Computed values

C_O in magnesium aluminate spinel (Fd-3m) was studied in DFT (r2SCAN) (remark: this charge state isn't settled), where its Q_Bader(C), q = +6 equals 2.31 e. C on Se's site in Zn4SeS3 (P-43m) (an ordered alloy) was studied in DFT (r2SCAN), where its Q_Bader(C), q = +4 equals -0.55 e, its Q_Bader(C), q = +3 equals -0.53 e, its Q_Bader(C), q = +2 equals -0.79 e, its Q_Bader(C), q = 0 equals -1.02 e, its Q_Bader(C), q = -1 equals -1.22 e and its Q_Bader(C), q = -2 equals -1.39 e. C_Ga in ordered Ga0.5Al0.5Sb (P-4m2) (alloy with ordered site occupancies) was studied in r²SCAN+rVV10 (remark: this charge state isn't settled), where its Q_Bader(C), q = +1 equals -1.11 e. Within DFT (r2SCAN), C_i in ordered Mg0.5Zn0.5O (Pmc2_1) (alloy with ordered site occupancies) is found to have a Q_Bader(C), q = +4 of 2.31 e, a Q_Bader(C), q = +2 of 1.21 e, a Q_Bader(C), q = +1 of 0.54 e and a Q_Bader(C), q = 0 of -0.09 e. C_Al in ordered AlSb0.75As0.25 (P-43m) (alloy with ordered site occupancies) was studied in r²SCAN+rVV10, where its Q_Bader(C), q = +1 equals -1.03 e, its Q_Bader(C), q = 0 equals -0.92 e and its Q_Bader(C), q = -1 equals -0.85 e. interstitial C in a stack of amorphous HfO2 and amorphous SiO2 between TiN(001) electrodes with 1.7 more O per nm² (in the electrode's outer plane at interface 1 (with the amorphous HfO2), 8.6×10¹³ per cm²) was studied in LAK (remark: one site in one model), where its Bader effective charge of the C atom (negative = electrons gained) equals -0.90 e.